Computed values

Calculations on the Ca(Ga)-F(i) associate in wurtzite gallium nitride (defect charge -1, electron spin 1/2, point symmetry ~C1) with HSE06 yield an integrated spin density summed over all Ca sites of 0.03 electrons, an integrated spin density summed over all F sites of 0.04 electrons, an integrated spin density summed over all Ga sites of -0.01 electrons and an integrated spin density summed over all N sites of 0.94 electrons.
Calculations on the Ca(Ga)-Zn(Ga) associate in beta-gallium oxide in C2/m (q = -1, S = 1/2, 4-fold and 6-fold coordinated Ga sites with mean O–Ga distances of 1.84 and 2.00 Å, approximate C1 symmetry) with HSE06 yield an integrated spin density summed over all Ca sites of 0.00 electrons, an integrated spin density summed over all Ga sites of -0.01 electrons, an integrated spin density summed over all O sites of 1.01 electrons and an integrated spin density summed over all Zn sites of 0.01 electrons.